First-principles data

optB88-vdW predicts that CrMn3Te8 (R-3m) (remark: doubtful: it includes the strain energy of another functional's geometry) has a heat of formation of -0.16 eV/atom. DFT (r2SCAN) gives MgSn2As2 (Cmc21) (remark: doubtful: it includes the strain energy of another functional's geometry) a heat of formation of -0.10 eV/atom. RPA@r2SCAN gives Al2 Cu2 Ir1 Pt1 Ti2 (P-4m2) a heat of formation of -0.71 eV/atom. DFT (r2SCAN) gives Ag2 Au1 (P-3m1) a heat of formation of -0.04 eV/atom.